Computed values

C15H8O4 (No. 2) was studied in r²SCAN+rVV10, where its volume per atom equals 9.6 A^3/atom.

CsV3F9 (P6/mmm) was studied in r²SCAN+U, where its spontaneous magnetization equals 0.42 T and its spin polarization P at the Fermi energy equals 100 %.

Within r2SCAN meta-GGA, Mn4Zn5 (I4/mmm) is found to have a real dielectric function ε_1(633 nm) of 2.0 and an Im(ε) at 633 nm of 22.

Na3Tl3OsO8 (C2/m) was studied in r2SCAN meta-GGA, where its ΔE_f equals -1.21 eV atom⁻¹.

Within r2SCAN meta-GGA, LuIr3B2 (No. 191) is found to have a CIELAB lightness L* of 79, a CIELAB a* of -2, a CIE b* of 8 and a CIELAB chroma C* of 9.

Ni2Ge3 (No. 62) was studied in r2SCAN meta-GGA, where its real dielectric function ε_1(633 nm) equals 2.7 and its Im(ε) at 633 nm equals 26.

Within r2SCAN meta-GGA, SrIr2GeSi (No. 129) is found to have an average partial charge on strontium by Bader partitioning of 1.40 e, an average partial charge on iridium by Bader partitioning of -1.34 e, an average partial charge on germanium by Bader partitioning of 0.34 e and an average partial charge on silicon by Bader partitioning of 0.94 e.

Ag2CdSiSe2S2 (No. 42) was studied in r2SCAN meta-GGA, where its shear modulus μ equals 15.6 GPa, its Young's modulus of elasticity equals 43.0 GPa, its Poisson's coefficient ν equals 0.38, its mass per unit volume equals 5.01 g cm⁻³, its bulk modulus equals 58.3 GPa and its universal anisotropic index equals 0.58.

Within r²SCAN+rVV10, La6As3P2O (No. 12) is found to have a CIELAB lightness L* of 62, a CIELAB a* of 3, a CIE b* of 1 and a CIELAB chroma C* of 3.

RbMoO2F3 (No. 74) was studied in r2SCAN meta-GGA, where its 2p orbital population per F atom (occupied states) equals 5.6 and its fluorine 2p band centre (filled states only, valence band top at zero) equals -2.96 eV.

Within r2SCAN meta-GGA, ThMnPN (P4/nmm) is found to have a conduction-band density-of-states effective mass of 4.0 m₀, a N_c at 300 K of 2e+20 per cm³, a ΔE to next CB (same spin) of 0.00 eV, an effective hole mass of 1.3 m₀, a hole density-of-states effective mass of 2.2 m₀ and a N_v at 300 K of 8e+19 per cm³.

Within r2SCAN meta-GGA, MgRh6Bi4 (No. 187) is found to have a 450 nm reflectance of 50 %, a 550 nm reflectance of 51 %, a 633 nm reflectance of 50 % and a 650 nm reflectance of 50 %.